r2SCAN+D4 predicts that La13Zn2 (P-1, no. 2) has an electronic DOS in a window of about ±0.4 eV centered on the Fermi energy of 1.313 states/eV per atom.

HSE12 predicts that PdTl2 (I4/mcm) has an electronic DOS in a window of about ±0.4 eV centered on the Fermi energy of 0.314 states/eV per atom.

PBEsol gives tantalum substituting for vanadium (9-fold site) in V3Al (P4/mmm, no. 123) (dopant: Ta, 16.7%) an electronic DOS in a window of about ±0.4 eV centered on the Fermi energy of 0.833 states/eV per atom.

BLYP predicts that Ba4MgSn (P4/mmm, no. 123) has an electronic DOS in a window of about ±0.4 eV centered on the Fermi energy of 0.918 states/eV per atom.

LDA predicts that Ga substituting for As in Ti4As3 (I-43d) (1 in 12) has an electronic DOS in a window of about ±0.4 eV centered on the Fermi energy of 0.774 states/eV per atom.

r2SCAN+D3(BJ)+SOC predicts that a neutral nitrogen antisite on the phosphorus site in Ga4AlN4P (Imm2, no. 44) (cell size N_atoms = 50) has an electronic DOS in a window of about ±0.4 eV centered on the Fermi energy of 0.024 states/eV per atom.

PBEsol predicts that Heusler ZrPd2Sn has an electronic DOS in a window of about ±0.4 eV centered on the Fermi energy of 0.458 states/eV per atom.

OFR2 predicts that Au4Zn3In (Pmma, no. 51) (remark: doubtful) has an electronic DOS in a window of about ±0.4 eV centered on the Fermi energy of 0.241 states/eV per atom.

HSE06 gives Sr2AgCu3P4 (P-4m2, no. 115) an electronic DOS in a window of about ±0.4 eV centered on the Fermi energy of 0.280 states/eV per atom.

HSE12s gives Sr6Cu5AgZn6 (P-6, no. 174) an electronic DOS in a window of about ±0.4 eV centered on the Fermi energy of 0.511 states/eV per atom.

LAK gives a neutral copper vacancy (14-fold site) in MgTiCu4 (P4/mmm, no. 123) (cell size N_atoms = 24) an electronic DOS in a window of about ±0.4 eV centered on the Fermi energy of 0.469 states/eV per atom, a spin polarisation of the electronic states near the Fermi level of 11.54 % and a highest spin magnetic moment among all atomic sites of 0.573 Bohr magnetons.

HSE06 gives Nb8Ni (I4/mmm, no. 139) an electronic DOS in a window of about ±0.4 eV centered on the Fermi energy of 0.764 states/eV per atom.

PBEsol gives a neutral silicon antisite on the tin site (site 2 of 4) in ordered Sn0.4Si0.1Ge0.5 (Cm, no. 8) (cell size N_atoms = 30) an electronic DOS in a window of about ±0.4 eV centered on the Fermi energy of 0.105 states/eV per atom.

PBEsol predicts that ScHf2B6 (P-31m, no. 162) has an electronic DOS in a window of about ±0.4 eV centered on the Fermi energy of 0.173 states/eV per atom.

PBEsol predicts that RhNi5In3Sn3 (Pmm2, no. 25) has an electronic DOS in a window of about ±0.4 eV centered on the Fermi energy of 0.501 states/eV per atom.

SG4 gives Ti2CF2 (P-3m1) an electronic DOS in a window of about ±0.4 eV centered on the Fermi energy of 0.328 states/eV per atom.

LDA gives aluminum substituting for gallium (5-fold site) in Ca2AgCu4Ga3 (C222, no. 21) (1-in-9 replacement) an electronic DOS in a window of about ±0.4 eV centered on the Fermi energy of 0.438 states/eV per atom.

BLYP gives HfTiSn (P-62m, no. 189) an electronic DOS in a window of about ±0.4 eV centered on the Fermi energy of 0.758 states/eV per atom.

AM05 gives Sr2CaZn9 (C2/m) an electronic DOS in a window of about ±0.4 eV centered on the Fermi energy of 0.469 states/eV per atom.

r2SCAN gives Ba6AgN (R-3) an electronic DOS in a window of about ±0.4 eV centered on the Fermi energy of 1.062 states/eV per atom.

PBEsol predicts that Mg2TiIn3S8 (R-3m, no. 166) has an electronic DOS in a window of about ±0.4 eV centered on the Fermi energy of 0.274 states/eV per atom, a spin polarisation of the electronic states near the Fermi level of 69.14 % and a highest spin magnetic moment among all atomic sites of 0.690 Bohr magnetons.

AM05 gives arsenic substituting for niobium in Nb3Se4 (P63/m, no. 176) (1-in-12 replacement) an electronic DOS in a window of about ±0.4 eV centered on the Fermi energy of 0.463 states/eV per atom.

optB86b-vdW gives Mn2AlZn (P4/mmm) an electronic DOS in a window of about ±0.4 eV centered on the Fermi energy of 0.669 states/eV per atom, a spin polarisation of the electronic states near the Fermi level of -35.26 % and a highest spin magnetic moment among all atomic sites of 2.659 Bohr magnetons.

r2SCAN gives gallium substituting for silicon in La2InSi2 (P4/mbm, no. 127) (1-in-12 replacement) an electronic DOS in a window of about ±0.4 eV centered on the Fermi energy of 0.434 states/eV per atom.

r2SCAN predicts that a neutral niobium vacancy (16-fold site) in Ta2Nb4Si5 (C2/c, no. 15) (cell size N_atoms = 44) has an electronic DOS in a window of about ±0.4 eV centered on the Fermi energy of 0.445 states/eV per atom.

PBEsol predicts that chlorine substituting for oxygen (site 2 of 4) in ordered Sr0.5Ca0.5RuO3 (Amm2, no. 38) (1-in-18 replacement) has an electronic DOS in a window of about ±0.4 eV centered on the Fermi energy of 0.663 states/eV per atom.

LDA gives Sc8CdAg3 (C2/m, no. 12) an electronic DOS in a window of about ±0.4 eV centered on the Fermi energy of 1.506 states/eV per atom.

PBEsol gives Ca2Ag4ZnAl3 (P-4m2) an electronic DOS in a window of about ±0.4 eV centered on the Fermi energy of 0.496 states/eV per atom.

HSE12s gives C substituting for Ge in Cu2GeTe3 (Cm) (1 in 5) an electronic DOS in a window of about ±0.4 eV centered on the Fermi energy of 0.156 states/eV per atom.

MGGAC predicts that nickel substituting for iron in MnFeCo2 (P4/mmm, no. 123) (dopant: Ni, 25%) has an electronic DOS in a window of about ±0.4 eV centered on the Fermi energy of 0.500 states/eV per atom, a spin polarisation of the electronic states near the Fermi level of -22.22 %, a total spin magnetic moment of the cell of 35.88 Bohr magnetons and a highest spin magnetic moment among all atomic sites of 3.371 Bohr magnetons.

LDA gives a neutral Ru-on-Bi antisite in Sc6RuBi2 (P-62m) (27-atom cell) an electronic DOS in a window of about ±0.4 eV centered on the Fermi energy of 1.051 states/eV per atom.

TASK gives Y3PdPtCd4 (Cm) an electronic DOS in a window of about ±0.4 eV centered on the Fermi energy of 0.392 states/eV per atom.